DFT results

SnPbO2 (Pmn21, #31), 2 + 2 superlattice by r²SCAN+rVV10 → m_h* (harmonic average over directions) 1.163 m₀
Ga2TeSSe (Cc, #9) by r2SCAN meta-GGA → m_h* (harmonic average over directions) 0.500 m₀
PZO (Amm2, #38) by vdW-DF-C09 → m_h* (harmonic average over directions) 0.595 m₀
ScAlTe3 (Pmm2), 2 + 2 superlattice by MS1 → m_h* (harmonic average over directions) 0.827 m₀